Calculated properties

formula, space group, functional, result
AlH7B2P2O13, C2/c, r²SCAN, mean Al Bader volume 3.2 Å^3; mean H Bader volume 2.0 Å^3; mean B Bader volume 1.1 Å^3; mean P Bader volume 2.7 Å^3; mean O Bader volume 14.7 Å^3
LiTlReCl₆, #163, r2SCAN+rVV10, mean Li Bader volume 3.5 Å^3; mean Tl Bader volume 32.8 Å^3; mean Re Bader volume 13.4 Å^3; mean Cl Bader volume 30.5 Å^3
Nb₁₂P₇, #174, r²SCAN, mean Nb Bader volume 14.5 Å^3; mean P Bader volume 17.7 Å^3
Cd4AsTe2I, I-42m, r2SCAN+rVV10, mean Cd Bader volume 25.0 Å^3; mean As Bader volume 33.9 Å^3; mean Te Bader volume 44.7 Å^3; mean I Bader volume 47.9 Å^3
Hf₂ON₂, #15, r²SCAN, mean Hf Bader volume 10.7 Å^3; mean O Bader volume 12.9 Å^3; mean N Bader volume 14.2 Å^3
Rb2SrNpTe4, P2/m, r2SCAN+rVV10, mean Rb Bader volume 30.5 Å^3; mean Sr Bader volume 20.5 Å^3; mean Np Bader volume 23.1 Å^3; mean Te Bader volume 52.9 Å^3
Zr₂AlGe, #11, r²SCAN, mean Zr Bader volume 16.7 Å^3; mean Al Bader volume 18.0 Å^3; mean Ge Bader volume 25.6 Å^3
La₂Au₃Al₅, #72, r²SCAN, mean La Bader volume 22.6 Å^3; mean Au Bader volume 33.1 Å^3; mean Al Bader volume 12.6 Å^3
KTaS₄, #15, r2SCAN+rVV10, mean K Bader volume 21.1 Å^3; mean Ta Bader volume 12.5 Å^3; mean S Bader volume 30.1 Å^3
TmMn₂Ge₂, #139, r²SCAN, mean Tm Bader volume 16.3 Å^3; mean Mn Bader volume 13.8 Å^3; mean Ge Bader volume 22.1 Å^3
Ba₂MgSe₃, #62, r2SCAN+rVV10, mean Ba Bader volume 27.9 Å^3; mean Mg Bader volume 6.6 Å^3; mean Se Bader volume 40.4 Å^3
Tb₃Si₂O₆Cl₅, #12, r²SCAN, mean Tb Bader volume 14.9 Å^3; mean Si Bader volume 2.7 Å^3; mean O Bader volume 16.0 Å^3; mean Cl Bader volume 32.1 Å^3